DFT results

Q: What does B3LYP-D4/C-PCM with no outer waters give for aqueous [Ti(C7H5O3)(OH)(H2O)3]²⁺ (distorted octahedral, singlet, ligand bound by 1 carboxyl O and 1 phenolic O, protonated at carboxyl O; ligand, in any protonation state: salicylate)?
A: The highest harmonic vibrational frequency is 3805 cm^-1.

Task: estimate the B3LYP-D4/C-PCM with no outer waters result for [Ba(C2O4)(H2O)8] in water (tricapped trigonal prismatic, singlet, ligand bound by 1 carboxyl O; ligand, in any protonation state: oxalate).
Answer: highest harmonic vibrational frequency 3848 cm^-1

Task: estimate the B3LYP-D4/C-PCM with no outer waters result for [Pt(CH2N5)(OH)(H2O)2] in water (square planar, singlet, ligand bound by 1 ring N; ligand, in any protonation state: 5-aminotetrazolate).
Answer: highest harmonic vibrational frequency 3764 cm^-1

Q: What does B3LYP-D4/C-PCM with no outer waters give for aqueous [Ir(C3H4N2)(OH)(H2O)4]²⁺ (octahedral, singlet, ligand bound by 1 ring N, protonated at ring N; ligand, in any protonation state: imidazole)?
A: The highest harmonic vibrational frequency is 3784 cm^-1.

Q: What does B3LYP-D4/C-PCM with no outer waters give for [In(C2HO4)(H2O)5]²⁺ in aqueous solution (octahedral, singlet, ligand bound by 1 carboxyl O, protonated at carboxyl O; ligand, in any protonation state: oxalate)?
A: The highest harmonic vibrational frequency is 3794 cm^-1.

Task: estimate the B3LYP-D4/C-PCM with no outer waters result for aqueous [WO2(C2H4O2)(OH)(H2O)]⁻ (distorted octahedral, singlet, ligand bound by 2 alcohol O; ligand, in any protonation state: ethylene glycol).
Answer: highest harmonic vibrational frequency 3841 cm^-1